1. wurtzite GaN (space group P63mc), Fe on Ga's site next to Li on Ga's site, charge +1, spin 3, about Cs symmetry, nucleus: Ga with 4 N at 1.93 to 1.96 Å, 3.2 Å from the atom with the most spin, mean of 2 alike, the higher in isotropic coupling's size of 2 such: DD-PBE0 on HSE06 geometries (remark: may be spin-contaminated) quadrupole coupling eQVzz/h of ⁶⁹Ga 11.3 MHz, net spin on the atom (in its Voronoi cell) 0.018 electrons